ordered Hg0.5Zn0.5S [#115] by Boltzmann equation in r2SCAN+rVV10 → ratio of the best direction's lattice thermal conductivity to the worst's at 300 K by the Boltzmann equation in r2SCAN 2.62, lattice thermal conductivity in its worst direction at 300 K by the Boltzmann equation in r2SCAN 1.04 W/(m K), mean width of the phonons, as a share of their frequency, in r2SCAN with dispersion forces at 300 K 3.6 %, mean lattice thermal conductivity at 300 K by the Boltzmann equation in r2SCAN 2.16 W/(m K)
SbSc3Te3 [#214] by Boltzmann equation in r2SCAN (remark: without scattering by electrons) → ratio of the best direction's lattice thermal conductivity to the worst's at 300 K by the Boltzmann equation in r2SCAN 1.00, lattice thermal conductivity in its worst direction at 300 K by the Boltzmann equation in r2SCAN 3.83 W/(m K), mean lattice thermal conductivity in r2SCAN at 300 K 3.83 W/(m K)
Ga2GeTe [I-42d] by Boltzmann equation in r2SCAN+rVV10 → ratio of the best direction's lattice thermal conductivity to the worst's at 300 K by the Boltzmann equation in r2SCAN 1.16, lattice thermal conductivity in its worst direction at 300 K by the Boltzmann equation in r2SCAN 9.56 W/(m K), mean width of the phonons, as a share of their frequency, in r2SCAN with dispersion forces at 300 K 0.9 %, mean lattice thermal conductivity at 300 K by the Boltzmann equation in r2SCAN 10.55 W/(m K)
CuGaMnS3 [#8] by Boltzmann equation in r2SCAN (remark: without scattering by spins) → ratio of the best direction's lattice thermal conductivity to the worst's at 300 K by the Boltzmann equation in r2SCAN 1.23, lattice thermal conductivity in its worst direction at 300 K by the Boltzmann equation in r2SCAN 6.93 W/(m K), mean lattice thermal conductivity in r2SCAN at 300 K 7.67 W/(m K)
PbSe2 [#227] by Boltzmann equation in r2SCAN (remark: without scattering by electrons) → ratio of the best direction's lattice thermal conductivity to the worst's at 300 K by the Boltzmann equation in r2SCAN 1.00, lattice thermal conductivity in its worst direction at 300 K by the Boltzmann equation in r2SCAN 1.22 W/(m K), mean lattice thermal conductivity in r2SCAN at 300 K 1.22 W/(m K)
Gd3FeO6 [Cmc21] by Boltzmann equation in r2SCAN (remark: without scattering by spins) → ratio of the best direction's lattice thermal conductivity to the worst's at 300 K by the Boltzmann equation in r2SCAN 1.60, lattice thermal conductivity in its worst direction at 300 K by the Boltzmann equation in r2SCAN 3.73 W/(m K), mean lattice thermal conductivity in r2SCAN at 300 K 4.68 W/(m K)
CuCd2GaSe2S2 [Cm] by Boltzmann equation in r2SCAN+rVV10 (remark: without scattering by electrons) → ratio of the best direction's lattice thermal conductivity to the worst's at 300 K by the Boltzmann equation in r2SCAN 1.52, lattice thermal conductivity in its worst direction at 300 K by the Boltzmann equation in r2SCAN 1.08 W/(m K), mean lattice thermal conductivity at 300 K by the Boltzmann equation in r2SCAN 1.34 W/(m K)
Gd5O12Y3 [#24] by Boltzmann equation in r2SCAN (remark: without scattering by spins) → ratio of the best direction's lattice thermal conductivity to the worst's at 300 K by the Boltzmann equation in r2SCAN 1.04, lattice thermal conductivity in its worst direction at 300 K by the Boltzmann equation in r2SCAN 9.54 W/(m K), mean lattice thermal conductivity in r2SCAN at 300 K 9.76 W/(m K)
Gd2HgS4 [Fd-3m] by Boltzmann equation in r2SCAN (remark: without scattering by spins) → ratio of the best direction's lattice thermal conductivity to the worst's at 300 K by the Boltzmann equation in r2SCAN 1.00, lattice thermal conductivity in its worst direction at 300 K by the Boltzmann equation in r2SCAN 1.34 W/(m K), mean lattice thermal conductivity in r2SCAN at 300 K 1.34 W/(m K)
CdLiRbSe2 [#119] by Boltzmann equation in r2SCAN → ratio of the best direction's lattice thermal conductivity to the worst's at 300 K by the Boltzmann equation in r2SCAN 2.04, lattice thermal conductivity in its worst direction at 300 K by the Boltzmann equation in r2SCAN 0.67 W/(m K), mean width of the phonons, as a share of their frequency, in r2SCAN at 300 K 5.3 %, mean lattice thermal conductivity at 300 K by the Boltzmann equation in r2SCAN 1.13 W/(m K)
KZnAs [P63/mmc] by Boltzmann equation in r2SCAN+rVV10 → ratio of the best direction's lattice thermal conductivity to the worst's at 300 K by the Boltzmann equation in r2SCAN 3.56, lattice thermal conductivity in its worst direction at 300 K by the Boltzmann equation in r2SCAN 1.62 W/(m K), mean width of the phonons, as a share of their frequency, in r2SCAN with dispersion forces at 300 K 2.1 %, mean lattice thermal conductivity at 300 K by the Boltzmann equation in r2SCAN 4.39 W/(m K)
Sc6IrO12 [R-3] by Boltzmann equation in r2SCAN (remark: without scattering by spins) → ratio of the best direction's lattice thermal conductivity to the worst's at 300 K by the Boltzmann equation in r2SCAN 1.30, lattice thermal conductivity in its worst direction at 300 K by the Boltzmann equation in r2SCAN 5.92 W/(m K), mean lattice thermal conductivity in r2SCAN at 300 K 6.52 W/(m K)
IrO12Y6 [#148] by Boltzmann equation in r2SCAN (remark: without scattering by spins) → ratio of the best direction's lattice thermal conductivity to the worst's at 300 K by the Boltzmann equation in r2SCAN 1.26, lattice thermal conductivity in its worst direction at 300 K by the Boltzmann equation in r2SCAN 5.03 W/(m K), mean lattice thermal conductivity in r2SCAN at 300 K 5.47 W/(m K)
Ba2Ca2OP2 [#139] by Boltzmann equation in r2SCAN+rVV10 → ratio of the best direction's lattice thermal conductivity to the worst's at 300 K by the Boltzmann equation in r2SCAN 1.76, lattice thermal conductivity in its worst direction at 300 K by the Boltzmann equation in r2SCAN 3.00 W/(m K), mean width of the phonons, as a share of their frequency, in r2SCAN with dispersion forces at 300 K 2.1 %, mean lattice thermal conductivity at 300 K by the Boltzmann equation in r2SCAN 4.53 W/(m K)
HgMg2Te3 [#9] by Boltzmann equation in r2SCAN+rVV10 → ratio of the best direction's lattice thermal conductivity to the worst's at 300 K by the Boltzmann equation in r2SCAN 1.21, lattice thermal conductivity in its worst direction at 300 K by the Boltzmann equation in r2SCAN 1.05 W/(m K), mean width of the phonons, as a share of their frequency, at 300 K by the Boltzmann equation in r2SCAN 2.90 %, mean lattice thermal conductivity in r2SCAN with dispersion forces at 300 K 1.19 W/(m K)
B3 CaTe by Boltzmann equation in r2SCAN+rVV10 → ratio of the best direction's lattice thermal conductivity to the worst's at 300 K by the Boltzmann equation in r2SCAN 1.00, lattice thermal conductivity in its worst direction at 300 K by the Boltzmann equation in r2SCAN 2.71 W/(m K), mean width of the phonons, as a share of their frequency, in r2SCAN with dispersion forces at 300 K 2.1 %, mean lattice thermal conductivity at 300 K by the Boltzmann equation in r2SCAN 2.71 W/(m K)
AgF6Pt [#2] by Boltzmann equation in r2SCAN (remark: without scattering by spins) → ratio of the best direction's lattice thermal conductivity to the worst's at 300 K by the Boltzmann equation in r2SCAN 1.35, lattice thermal conductivity in its worst direction at 300 K by the Boltzmann equation in r2SCAN 1.44 W/(m K), mean lattice thermal conductivity in r2SCAN at 300 K 1.72 W/(m K)
Mg2CdSe3 [Cc] by Boltzmann equation in r2SCAN+rVV10 → ratio of the best direction's lattice thermal conductivity to the worst's at 300 K by the Boltzmann equation in r2SCAN 1.16, lattice thermal conductivity in its worst direction at 300 K by the Boltzmann equation in r2SCAN 5.01 W/(m K), mean width of the phonons, as a share of their frequency, at 300 K by the Boltzmann equation in r2SCAN 1.02 %, mean lattice thermal conductivity at 300 K by the Boltzmann equation in r2SCAN 5.33 W/(m K), mean lattice thermal conductivity in r2SCAN with dispersion forces at 300 K in grains of 20 nm 1.51 W/(m K)
InOSc2 [#63] by Boltzmann equation in r2SCAN (remark: without scattering by electrons; metallic, and in good metals electrons carry most of the heat; the lattice part leaves out scattering by electrons, so may be too high) → ratio of the best direction's lattice thermal conductivity to the worst's at 300 K by the Boltzmann equation in r2SCAN 2.91, lattice thermal conductivity in r2SCAN at 300 K in the worst direction 4.74 W/(m K), mean lattice thermal conductivity at 300 K by the Boltzmann equation in r2SCAN 10.41 W/(m K)
Ga2MnS4 [#82] by Boltzmann equation in r2SCAN+rVV10 (remark: without scattering by spins) → ratio of the best direction's lattice thermal conductivity to the worst's at 300 K by the Boltzmann equation in r2SCAN 1.45, lattice thermal conductivity in its worst direction at 300 K by the Boltzmann equation in r2SCAN 9.40 W/(m K), mean lattice thermal conductivity in r2SCAN with dispersion forces at 300 K 10.82 W/(m K)
CrDy3O6 [#148] by Boltzmann equation in r2SCAN (remark: without scattering by spins) → ratio of the best direction's lattice thermal conductivity to the worst's at 300 K by the Boltzmann equation in r2SCAN 1.24, lattice thermal conductivity in its worst direction at 300 K by the Boltzmann equation in r2SCAN 10.43 W/(m K), mean lattice thermal conductivity at 300 K by the Boltzmann equation in r2SCAN 12.11 W/(m K), mean lattice thermal conductivity in r2SCAN at 300 K in grains of 20 nm 2.72 W/(m K)
Cu2ZnSnTe2Se2 [C2] by Boltzmann equation in r2SCAN+rVV10 (remark: without scattering by electrons) → ratio of the best direction's lattice thermal conductivity to the worst's at 300 K by the Boltzmann equation in r2SCAN 1.11, lattice thermal conductivity in its worst direction at 300 K by the Boltzmann equation in r2SCAN 6.50 W/(m K), mean lattice thermal conductivity at 300 K by the Boltzmann equation in r2SCAN 6.95 W/(m K)
BiGdO3 [#148] by Boltzmann equation in r2SCAN (remark: without scattering by spins) → ratio of the best direction's lattice thermal conductivity to the worst's at 300 K by the Boltzmann equation in r2SCAN 1.19, lattice thermal conductivity in r2SCAN at 300 K in the worst direction 2.85 W/(m K), mean lattice thermal conductivity at 300 K by the Boltzmann equation in r2SCAN 3.20 W/(m K)
AlBa2LiSi2 [#72] by Boltzmann equation in r2SCAN+rVV10 (remark: without scattering by electrons; metallic, and in good metals electrons carry most of the heat; the lattice part leaves out scattering by electrons, so may be too high) → ratio of the best direction's lattice thermal conductivity to the worst's at 300 K by the Boltzmann equation in r2SCAN 2.01, lattice thermal conductivity in its worst direction at 300 K by the Boltzmann equation in r2SCAN 2.43 W/(m K), mean lattice thermal conductivity in r2SCAN with dispersion forces at 300 K 3.93 W/(m K)
Mg2Te3Zn [#9] by Boltzmann equation in r2SCAN → ratio of the best direction's lattice thermal conductivity to the worst's at 300 K by the Boltzmann equation in r2SCAN 1.12, lattice thermal conductivity in its worst direction at 300 K by the Boltzmann equation in r2SCAN 10.14 W/(m K), mean width of the phonons, as a share of their frequency, at 300 K by the Boltzmann equation in r2SCAN 0.92 %, mean lattice thermal conductivity at 300 K by the Boltzmann equation in r2SCAN 10.67 W/(m K), mean lattice thermal conductivity in r2SCAN at 300 K in grains of 50 nm 3.1 W/(m K)
CaGd2Te4 [#10] by Boltzmann equation in r2SCAN+rVV10 (remark: without scattering by spins) → ratio of the best direction's lattice thermal conductivity to the worst's at 300 K by the Boltzmann equation in r2SCAN 2.07, lattice thermal conductivity in its worst direction at 300 K by the Boltzmann equation in r2SCAN 1.95 W/(m K), mean lattice thermal conductivity in r2SCAN with dispersion forces at 300 K 3.09 W/(m K)
Cu2HgSe2SnTe2 [#5] by Boltzmann equation in r2SCAN+rVV10 (remark: without scattering by electrons) → ratio of the best direction's lattice thermal conductivity to the worst's at 300 K by the Boltzmann equation in r2SCAN 1.44, lattice thermal conductivity in its worst direction at 300 K by the Boltzmann equation in r2SCAN 1.44 W/(m K), mean lattice thermal conductivity in r2SCAN with dispersion forces at 300 K 1.83 W/(m K)
GaTe5Y5 [#12] by Boltzmann equation in r2SCAN (remark: without scattering by electrons; metallic, and in good metals electrons carry most of the heat; the lattice part leaves out scattering by electrons, so may be too high) → ratio of the best direction's lattice thermal conductivity to the worst's at 300 K by the Boltzmann equation in r2SCAN 1.97, lattice thermal conductivity in its worst direction at 300 K by the Boltzmann equation in r2SCAN 3.91 W/(m K), mean lattice thermal conductivity in r2SCAN at 300 K 5.3 W/(m K)
CaO6Sr5 [#12] by Boltzmann equation in r2SCAN → ratio of the best direction's lattice thermal conductivity to the worst's at 300 K by the Boltzmann equation in r2SCAN 1.16, lattice thermal conductivity in its worst direction at 300 K by the Boltzmann equation in r2SCAN 6.07 W/(m K), mean width of the phonons, as a share of their frequency, in r2SCAN at 300 K 3.0 %, mean lattice thermal conductivity at 300 K by the Boltzmann equation in r2SCAN 6.61 W/(m K)
ordered In0.75Al0.25P [#215] by Boltzmann equation in r2SCAN+rVV10 → ratio of the best direction's lattice thermal conductivity to the worst's at 300 K by the Boltzmann equation in r2SCAN 1.00, lattice thermal conductivity in its worst direction at 300 K by the Boltzmann equation in r2SCAN 37.70 W/(m K), mean width of the phonons, as a share of their frequency, in r2SCAN with dispersion forces at 300 K 0.5 %, mean lattice thermal conductivity at 300 K by the Boltzmann equation in r2SCAN 37.70 W/(m K)
O4SnZr [#65] by Boltzmann equation in r2SCAN → ratio of the best direction's lattice thermal conductivity to the worst's at 300 K by the Boltzmann equation in r2SCAN 1.62, lattice thermal conductivity in its worst direction at 300 K by the Boltzmann equation in r2SCAN 24.21 W/(m K), mean width of the phonons, as a share of their frequency, in r2SCAN at 300 K 1.3 %, mean lattice thermal conductivity at 300 K by the Boltzmann equation in r2SCAN 29.75 W/(m K)
EuGd2Te4 [#10] by Boltzmann equation in r2SCAN (remark: without scattering by electrons or spins) → ratio of the best direction's lattice thermal conductivity to the worst's at 300 K by the Boltzmann equation in r2SCAN 1.73, lattice thermal conductivity in its worst direction at 300 K by the Boltzmann equation in r2SCAN 2.28 W/(m K), mean lattice thermal conductivity at 300 K by the Boltzmann equation in r2SCAN 3.19 W/(m K)